First-principles data

Task: estimate the rev-vdW-DF2 result for the reaction Ru(CH2CHCHCH2)(PhEt)* → Ru(cyclo[C(CH2CH2)CHCHCHCHCH])(CH2CHCHCH2)* + H* on Ru(10-15) precovered with 11.8 H per nm² (1.69 nm² cell, PhEt: ethylbenzene) (remark: this method missed its lab check on clean surfaces' barriers).
Answer: E_TS relative to the gas-phase reactant -1.90 eV

Q: What does r2SCAN+rVV10//rev-vdW-DF2 give for the dissociation of adsorbed Zn(C2H5)2 into adsorbed Zn(C2H5) and adsorbed C2H5 on Mo(110) bearing 2.3 acetylacetonate ligands per nm² (1.75 nm² cell, acac: acetylacetonate) (remark: the same calculation in rev-vdW-DF2 missed its lab check on clean surfaces' barriers; the layer has a lower arrangement that the search missed)?
A: The E_TS relative to the gas-phase reactant is -1.30 eV.

Q: What does rev-vdW-DF2 give for the reaction Ir(hfac)(CO)2* → Ir(CO)2* + hfac* on Ir(111) precovered with 7.4 Si per nm² (1.61 nm² cell, hfac: hexafluoroacetylacetonate) (remark: this method missed its lab check on clean surfaces' barriers; only an estimate, as no saddle converged)?
A: The E_TS relative to the gas-phase reactant is -2.02 eV.

Q: What does RPBE//rev-vdW-DF2 give for the surface reaction SiF3CH3_ads → CH3_ads + SiF3_ads on Mo5Si3(110), Si termination?
A: The E_TS relative to the gas-phase reactant is 2.28 eV.

Task: estimate the r2SCAN+rVV10//rev-vdW-DF2 result for the elementary step HCHO* → CH2* + O* on EtCp-covered Rh(111) (1.9 EtCp nm⁻²) (surface cell area 1.57 nm²) (remark: the same calculation in rev-vdW-DF2 missed its lab check on clean surfaces' barriers; any barrier to entering the layer is left out; the slab's lower magnetic state isn't used).
Answer: E_TS relative to the gas-phase reactant -0.14 eV

Q: What does rev-vdW-DF2 give for the reaction Cu(P(CH3)3)(acac)* → Cu(acac)* + P(CH3)3* on Al-terminated θ-CuAl2(001) precovered with 16.4 H per nm² (1.83 nm² cell, acac: acetylacetonate) (remark: this method missed its lab check on clean surfaces' barriers; the saddle has no imaginary mode on a rigid slab; the surface itself rearranges; the layer rearranges into a higher form than its reference, and a lower one may exist; may include a further rebuilding of the surface)?
A: The E_TS relative to the gas-phase reactant is -1.18 eV.

Task: estimate the rev-vdW-DF2 result for the reaction WF6* → WF5* + F* on Si-terminated tetragonal WSi2(112) precovered with 3.2 N(CH3)2 per nm² (1.24 nm² cell) (remark: this method missed its lab check on clean surfaces' barriers; any barrier to entering the layer is left out).
Answer: E_TS relative to the gas-phase reactant -0.71 eV

Task: estimate the RPBE//rev-vdW-DF2 result for the reaction SiHCl3* → SiCl3* + H* on Si-terminated C54-TiSi2(111) precovered with 8.8 Br per nm² (1.36 nm² cell) (remark: the layer has a lower arrangement that the search missed; the surface itself rearranges; the search may have missed a lower arrangement of the layer; may include a further rebuilding of the surface; the layer is metastable).
Answer: E_TS relative to the gas-phase reactant 2.42 eV

Task: estimate the r2SCAN+rVV10//rev-vdW-DF2 result for the MoF6* → MoF5* + F* step on Si-terminated Mo3Si(110) at a CH3 precoverage of 5.9 nm⁻² (surface cell area 1.35 nm²) (remark: the same calculation in rev-vdW-DF2 missed its lab check on clean surfaces' barriers; the layer rearranges into a higher form than its reference, and a lower one may exist; any barrier to entering the layer is left out; DFT didn't follow the whole path).
Answer: E_TS relative to the gas-phase reactant -1.60 eV

Task: estimate the optB88-vdW//rev-vdW-DF2 result for the surface reaction TiCl4(a) → TiCl3(a) + Cl(a) on the Al termination of Al3Ti(110) in the presence of 17.1 preadsorbed Al atoms per nm² (surface cell area 1.4 nm²) (remark: the same calculation in rev-vdW-DF2 missed its lab check on clean surfaces' barriers; DFT didn't follow the whole path).
Answer: E_TS relative to the gas-phase reactant -0.61 eV and transition-state energy relative to that on the clean surface, both referenced to the gas phase 1.22 eV

Task: estimate the RPBE//rev-vdW-DF2 result for the reaction Si3H8* → SiH3SiHSiH3* + H* on Si-terminated CoSi2(111) precovered with 2.7 Me-amd per nm² (1.49 nm² cell, Me-amd: N,N'-dimethylacetamidinate) (remark: the layer has a lower arrangement that the search missed; the surface itself rearranges; the layer rearranges into a higher form than its reference, and a lower one may exist).
Answer: E_TS relative to the gas-phase reactant 1.60 eV

Task: estimate the r2SCAN+rVV10//rev-vdW-DF2 result for the reaction SiH3N(CH3)2* → N(CH3)2* + SiH3* on Si-terminated IrSi(011) (axes b < a < c) precovered with 5.1 F per nm² (surface cell area 1.57 nm²) (remark: the same calculation in rev-vdW-DF2 missed its lab check on clean surfaces' barriers; the surface itself rearranges; any barrier to entering the layer is left out; only an estimate, as no saddle converged).
Answer: E_TS relative to the gas-phase reactant -0.43 eV